Calculated properties

| formula | space group | case | theory | remark | relaxation volume [Å³] |
|---|---|---|---|---|---|
| nickel | #225 | F at a vacancy trap site, ferromagnetic, F next to 9 Ni | RPBE | rough, from a coarse k-mesh | 2.0 |